Computed values

crystal  symmetry  case  functional  remark  energy relative to the unstrained structure [meV per atom]
S₇Sn₅  P3̄m1  +1.6% biaxial strain in the (0001) plane, other dimensions held  r2SCAN+rVV10  doubtful  4.346